Calculated properties

Hf2SiGeO8 (I-4m2) was studied in HSE06 hybrid DFT, where its minimum optical phonon frequency ω_min at the Γ point (imaginary modes negative) equals 136.7 cm-1. Within PET-MAD-S 1.6 (machine-learned potential), WS3 (Imma) is found to have an ω_max(Γ) of the simulation cell of 497.0 cm-1.